Calculated properties

Within SevenNet-0 (machine-learned potential), yttrium scandium gallium nitride (YSc2Ga2N5) [R3m] is found to have an E_form of -1.11 eV atom⁻¹.
Y2ZrIr3 intermetallic [P4/mmm] was studied in PET-MAD-S 1.6 (machine-learned potential), where its E_form equals -0.92 eV atom⁻¹.
scandium tin arsenide (Sc6Sn2As) [P-62m] was studied in r2SCAN meta-GGA, where its E_form equals -0.80 eV atom⁻¹.
C16H24I4CuN2 [C2] was studied in rVV10, where its E_form equals -0.22 eV atom⁻¹.
Within vdW-DF-cx, Fe3Ni [R-3m] is found to have an E_form of 0.02 eV atom⁻¹.
Within DFT (PBEsol), Nd2MnRePb2 [P-4m2] is found to have an E_form of 0.09 eV atom⁻¹.
Zr4C2PSe [P-6m2] was studied in HSE06 hybrid DFT, where its E_form equals -1.33 eV atom⁻¹.
C12H10Cl2ZnN2O4 [P-1] was studied in vdW-DF-C09 (remark: doubtful: it includes the strain energy of another functional's geometry), where its E_form equals -0.38 eV atom⁻¹.
VIr5 intermetallic [Cmmm] was studied in RPA@r2SCAN (remark: doubtful: it includes the strain energy of another functional's geometry), where its E_form equals -0.33 eV atom⁻¹.
famatinite-type In3GaAs4 was studied in BEEF-vdW, where its E_form equals -0.25 eV atom⁻¹.
Within r2SCAN meta-GGA, silver scandium telluride (AgScTe2) [I-42d] is found to have an E_form of -0.80 eV atom⁻¹.
Within DFT (PBEsol), CeRuAsO [P4/nmm] is found to have an E_form of -1.87 eV atom⁻¹.
Cd5Zn2S6Se [R3m] was studied in vdW-DF (remark: doubtful: it includes the strain energy of another functional's geometry), where its E_form equals -0.79 eV atom⁻¹.
Within r2SCAN+rVV10, Pd2AuIn intermetallic [P4/mmm] is found to have an E_form of -0.49 eV atom⁻¹.
Within r2SCAN meta-GGA, AuAsF6 [Fm-3m] is found to have an E_form of -1.78 eV atom⁻¹.
Within vdW-DF2, silver zinc silicide (Ag2ZnSi2) [C2/m] (remark: doubtful: this method may have relaxed the cell to another structure than the given one) is found to have an E_form of 0.30 eV atom⁻¹.
strontium cadmium indium germanide (SrCd2InGe) [I4mm] was studied in WC (remark: doubtful: it includes the strain energy of another functional's geometry), where its E_form equals -0.37 eV atom⁻¹.
magnesium orthogermanate (Mg2GeO4) [P-3m1] was studied in DFT (PBEsol), where its E_form equals -2.39 eV atom⁻¹.
Within r2SCAN meta-GGA, Fe5Ga3 intermetallic [Cmmm] (remark: doubtful: it includes the strain energy of another functional's geometry) is found to have an E_form of 0.03 eV atom⁻¹.
Within WC, Sn2Ge2C3 [R3m] (remark: doubtful: it includes the strain energy of another functional's geometry) is found to have an E_form of 0.83 eV atom⁻¹.
Pd2NiSn intermetallic [P4/mmm] was studied in optB86b-vdW, where its E_form equals -0.39 eV atom⁻¹.
Within HSE06 hybrid DFT, scandium gallium nitride (Sc6Ga2N) [Fm-3m] is found to have an E_form of -0.82 eV atom⁻¹.
barium tantalum niobium oxide (Ba4TaNbO9) [P3c1] was studied in DFT (PBEsol), where its E_form equals -2.96 eV atom⁻¹.
MnCo2Zn3 intermetallic [Cmmm] was studied in PET-OMat-S (machine-learned potential), where its E_form equals -0.01 eV atom⁻¹.
Within TPSS, Zr2IrSi2 [Immm] (remark: doubtful: it includes the strain energy of another functional's geometry) is found to have an E_form of -1.07 eV atom⁻¹.
Within HSE06 hybrid DFT, InAl3N3Sb [Cm] is found to have an E_form of -0.63 eV atom⁻¹.
Within MS2, Li2Al2SeTe3 [C2] (remark: doubtful: it includes the strain energy of another functional's geometry) is found to have an E_form of -0.88 eV atom⁻¹.
Within AM05, Mo3GaC2 [P63/mmc] (remark: doubtful: it includes the strain energy of another functional's geometry) is found to have an E_form of -0.09 eV atom⁻¹.
copper gallium antimonide (Cu3Ga2Sb) [P4/mmm] was studied in OFR2, where its E_form equals 0.16 eV atom⁻¹.
RuAl2B2 [P4/mbm] was studied in HSE06 hybrid DFT, where its E_form equals -0.41 eV atom⁻¹.
Within vdW-DF3-opt2, magnesium platinum phosphide (Mg2Pt5P2) [P4/mmm] (remark: doubtful: it includes the strain energy of another functional's geometry) is found to have an E_form of -0.66 eV atom⁻¹.
Within RPA@r2SCAN, molybdenum tungsten boride (MoWB4) [R-3m] (ordering with R-3m symmetry, 14% of pairs unlike) is found to have an E_form of -0.38 eV atom⁻¹.